Simulation summary

r²SCAN run on monoclinic Zn2CdO3 [Cc] finished: elastic modulus c46 = -17.3 GPa
r²SCAN run on rhombohedral RhLi3F6 [R-3] finished: elastic modulus c11 = 88.1 GPa, elastic modulus c12 = 47.4 GPa, elastic modulus c13 = 42.7 GPa, elastic modulus c33 = 73.8 GPa, elastic modulus c44 = 30.5 GPa, elastic modulus c14 = -5.6 GPa
r²SCAN run on Dy2CoSi2 [C2/m] finished: elastic modulus c11 = 173 GPa, elastic modulus c12 = 71.6 GPa, elastic modulus c13 = 48.4 GPa, elastic modulus c22 = 201 GPa, elastic modulus c23 = 50.2 GPa, elastic modulus c33 = 204 GPa
r²SCAN run on orthorhombic Au2Sb [Cmcm] finished: elastic modulus c44 = 11.2 GPa, elastic modulus c55 = 14.6 GPa, elastic modulus c66 = 32.5 GPa